Calculated properties

Calculations on Ca3La3Sb4 [P4/nmm] with r2SCAN yield an energy gain of the FM state over the most stable alternative spin configuration of 38 meV per magnetic atom.

Calculations on Fe3GaN4 [I-42m] with r2SCAN yield a theoretical bandgap of 0.71 eV.

Calculations on U3Ir4Ge4 [Cm] with r2SCAN yield a max. atomic moment of 2.27 Bohr magnetons, a magnetisation μ_0M of 0.02 T, a magnitude of the spin polarisation P at the Fermi energy of 12 % and an energy gain of the FM state over the most stable alternative spin configuration of -21 meV per magnetic atom.

With r²SCAN+rVV10, we obtain for NaVCl3 [Pnma] a volume per atom of 20.5 Å³/atom.

Calculations on Li4SiO4 [Cmcm] with PBE yield a magnetic moment per atom of 0.00 μB/atom.

Calculations on BaMn4GeAs2 [P4/mmm] with r2SCAN yield a max. atomic moment of 3.95 Bohr magnetons, a magnetisation μ_0M of 0.00 T and an energy gain of the FM state over the most stable alternative spin configuration of -304 meV per magnetic atom.

Calculations on YBO3 [Pnma] with PBE yield a theoretical bandgap of 4.72 eV.

With r²SCAN linear response, we obtain for MoCl3 [R32] a Weiss constant θ from linear-response J_ij of -328 K.

Calculations on ScZnSi [Pnma] with r2SCAN yield a compression modulus of 102 GPa.

Calculations on LaMnSiN3 [Cm] with HSE06 yield a max. atomic moment of 3.75 Bohr magnetons, a magnetisation μ_0M of 0.00 T and an energy gain of the FM state over the most stable alternative spin configuration of -209 meV per magnetic atom.

With r2SCAN, we obtain for Sr2HoOsO6 [I4/m] (remark: 4f moments left out) a max. atomic moment of 1.36 Bohr magnetons, a magnetisation μ_0M of 0.00 T and an energy gain of the FM state over the most stable alternative spin configuration of -61 meV per magnetic atom.

Calculations on Y2Mg6S9 [P-31m] with HSE06 yield a theoretical bandgap of 3.26 eV.

With HSE06, we obtain for Ag5Cl7 [P-1] a magnetic moment per atom of 0.17 μB/atom.

Calculations on CdTl2C6Se2 [P6_3mc] with r²SCAN+rVV10 yield a shear modulus of elasticity of 33.7 GPa and a Young's modulus E of 85.1 GPa.

With r2SCAN, we obtain for PrMgZn4 [F-43m] a density of 6.37 g/cm3, a formation energy with respect to competing phases of 104 meV/atom and an electronic density of states at the Fermi level N(E_F) of 0.28 per eV per atom.

With r²SCAN+U, we obtain for FeScTa2O8 [P2/m] a max. atomic moment of 4.05 Bohr magnetons, a magnetisation μ_0M of 0.00 T and an energy gain of the FM state over the most stable alternative spin configuration of -2 meV per magnetic atom.

Calculations on TlAgSe [Pnma] with DD-r²SCANH with spin-orbit coupling yield a theoretical bandgap of 1.02 eV.

Calculations on antiperovskite Sm3SnC with r2SCAN yield a formation energy per atom of -0.67 eV/atom.

With r²SCAN+rVV10, we obtain for KTl3Cl4 [Im-3m] a volume per atom of 27.0 Å³/atom.

With r²SCAN+U, we obtain for yavapaiite (KFe(SO4)2) a magnetic moment per atom of 0.00 μB/atom.

Calculations on HfBr4 [P2/c] with HSEsol yield a formation energy per atom of -1.56 eV/atom. Experiment gives HfBr4 (Pa-3) a formation enthalpy of -767.3 kJ/mol (298.15 K).

With PBE, we obtain for Li2BeSiO4 [Pc] a density of 2.63 g/cm3, a formation energy with respect to competing phases of -31 meV/atom and a cohesion energy of 5.62 eV/atom. Measurements on it find a density of 2.688 g/cm³ (liberite).

With r2SCAN, we obtain for ThNi3Pt2 [Cmmm] a volume per atom of 15.6 Å³/atom.

With r²SCAN+rVV10, we obtain for Sn2SeS3 [Pm] a density of 4.77 g/cm3, a formation energy with respect to competing phases of 7 meV/atom and a cohesion energy of 3.64 eV/atom.